Compound, Symmetry, Method, Remark, Result
ScRhPb, Pnma, r²SCAN, -, volume per atom 20.4 A^3/atom
Zr4S5Se2Te, P3m1, GFN1-xTB (tight binding), doubtful: it relaxed to a cell whose proportions differ from the given one's by over 8%, calculated band-gap energy 0.00 eV
YHf4Ni5, P4/mmm, r²SCAN+rVV10, -, "near-Fermi-level density of states (DOS, window half-width ≈ 0.2 eV) 0.762 states/eV per atom"
PbCdSTe, R3m, LDA, -, "calculated direct gap Eg,dir 0.253 eV"